compound & space group & case & theory & remark & EA [eV] & experiment \\
\hline
baryte-type caesium permanganate(001) surface & - & t_film = 4.0 Å & LDA & - & 4.86 & - \\
InGa3P3Sb(11-20) surface & P3m1 & t_film = 6.0 Å & mBEEF & - & 4.55 & - \\
CsClF & I4/mmm & (110) surface, 9.0 Å film & SOGGA & - & 2.65 & - \\
HfSe3 (hafnium triselenide) & - & 2D form & LDA & - & 5.03 & - \\
SbSeCl & - & S_Se defect in a sheet, 1 out of 10 & GGA-PBEsol & - & 4.79 & - \\
CaMgF4 & C2/c & (010) surface, 10.8 Å film & GGA-PBEsol & - & 2.53 & - \\
VOCl (vanadium oxymonochloride) & Pmmn & 2D form, 2L & LDA+U & - & 5.21 & - \\
Cd4ZnS4Se & Imm2 & (010) surface, 4.1 Å film & vdW-DF-C09 & - & 3.49 & - \\
YAgS2(100) surface & C2/m & t_film = 13.0 Å & HISS+SOC & - & 2.27 & - \\
double perovskite MgLa2PtO6(010) surface & - & t_film = 11.3 Å & GGA-PBEsol & - & 4.66 & - \\
WTe2 (tungsten(IV) telluride) & P-6m2 & 2D form, 3L & r²SCAN & - & 3.66 & - \\
Ge6TeSe5(010) surface & Cm & t_film = 5.9 Å & rev-vdW-DF2 & - & 4.36 & - \\
Ga3Al2NP4(010) surface & Cm & t_film = 7.5 Å & LDA & - & 4.27 & - \\
BaVAsO6(11-20) surface & P312 & t_film = 5.0 Å & HSE & - & 4.07 & - \\
Sr2ZnPBi(010) surface & P2_1/m & t_film = 6.7 Å & N12 & - & 2.77 & - \\
HfZrSe2Te2 & Pm & 2D form, layer count 1 & r2SCAN+D3(BJ) & - & 4.84 & - \\
W4MoS7Se3 & Cm & sheet, 2 layers & HSEsol+SOC & doubtful & 4.08 & - \\
ZrNiCuAl(110) surface & F-43m & t_film = 4.3 Å & r²SCAN & - & 3.85 & - \\
Tl2ZrBr6 & C2/m & (110) surface, 11.9 Å film & LAK & doubtful: the cells may differ in a second way, such as a distortion that only some of them made, so their differences needn't come from the stated change & 3.96 & - \\
Hg3Zn2Se2Te3 & Cm & (010) surface, 4.3 Å film & GGA-PBEsol & - & 3.66 & - \\
KScSe2 & R-3m & (11-20) surface, 3.9 Å film & r2SCAN+rVV10 & - & 2.65 & - \\
KAuCl2(100) surface & C2/m & t_film = 4.1 Å & HSE & - & 1.81 & - \\
Sr2AsI(11-20) surface & R-3m & t_film = 4.6 Å & PBEsol+D3 & - & 1.65 & - \\
SrAuAs & P-6m2 & (11-20) surface, 8.9 Å film & N12-SX & doubtful: this k-mesh is coarse for a metal & 2.94 & - \\
Ga5N2PAs2(11-20) surface & R3m & t_film = 3.6 Å & r²SCAN & - & 3.40 & - \\
CdTe (cadmium(II) telluride) & P4_2/mnm & (101) surface plane, t_film = 11.9 Å & HSE & - & 3.66 & CdTe (F-43m): electron affinity = 4.5 eV (300 K) \\
RbNaHg2Br6 & R-3 & (11-20) surface, 7.1 Å film & GGA-PBEsol & doubtful: the cells may differ in a second way, such as a distortion that only some of them made, so their differences needn't come from the stated change & 4.08 & - \\
Ti2NAs(11-20) surface & R3m & t_film = 4.7 Å & r²SCAN & - & 4.13 & - \\
Cd2HgO3(010) surface & Imm2 & t_film = 21.7 Å & r²SCAN & - & 5.67 & - \\
Hf2Ti2SnS10 & - & Te_S defect (next to 1 Sn and 2 Ti) in a sheet, 1 out of 30 & HISS & - & 5.37 & - \\
imiterite (Ag2HgS2) & P2_1/c & (010) surface plane, t_film = 11.8 Å & r²SCAN & - & 4.65 & - \\
BeP2 (beryllium diphosphide) & P4_12_12 & (001) surface plane, t_film = 4.2 Å & LDA & - & 4.38 & - \\